1. Bi2Te2Se, sheet: PBE (remark: doubtful) electron affinity 4.90 eV
2. ZrS2 (zirconium(IV) sulfide), 2D sheet: PBEsol electron affinity 5.94 eV
3. AlN, sheet: HSE06 electron affinity 2.11 eV
4. CdPbO2, sheet, +1% biaxial strain in its plane: MS2 (remark: doubtful) electron affinity 2.41 eV